Calculated properties

| compound | system | method | remark | Si incorporation energy with uptake of α-cristobalite SiO2 and release of monoclinic HfO2 [eV per Si] | change in the vacuum level difference across the slab relative to the undoped slab (surface closer to the dopants minus surface farther away) [eV] |
|---|---|---|---|---|---|
| isolated slab with 6 metal-atom layers built from bulk antipolar Pbca HfO2 in the (001) orientation | indexed on a 10.0 × 5.2 × 5.0 Å cell, bare, doped with 1 Si for Hf per 52 Å² cell, dopants in the outermost cation layer | LDA on r²SCAN+rVV10 geometries | not checked against measurements | -0.626 | -1.23 |